Computed values

* cubic diamond (carbon), C self-interstitial neighboring a substitutional Ge dopant, charge +1, spin 1/2, about C1 symmetry, nucleus: C with 3 C at 1.39 to 1.50 Å and 1 Ge at 1.82 Å, 2.13 Å from the atom with the most spin: r²SCAN on HSE06 geometries (remark: in a test radical the isotropic part was over 25% off the all-electron value) ¹³C Fermi contact term a 75.6 MHz, ¹³C anisotropic hyperfine parameter b (A∥ = a + 2b) 9.54 MHz
* 4H-SiC (P63mc), Se on C's site, 4H polytype, charge +1, spin 1/2, on the hexagonal site of C, about Cs symmetry, nucleus: C with 4 Si at 1.84 to 1.89 Å, 1.84 Å from the atom with the most spin: r²SCAN on HSE06 geometries (remark: in a test radical the isotropic part was over 25% off the all-electron value) ¹³C Fermi contact term a 52.1 MHz, ¹³C anisotropic hyperfine parameter b (A∥ = a + 2b) 1.01 MHz